Computed values

Task: estimate the DFT-HSE06 result for the (101) facet of Ga₂TiZr₂ in P4/mbm, tetragonal (d_slab = 8.3 Å).
Answer: calculated band gap 0.00 eV

Q: What does rev-vdW-DF2 give for the (110) facet of GeMg₂N₄Si in Pmn2₁, orthorhombic (d_slab = 8.4 Å)?
A: The calculated band gap is 1.79 eV.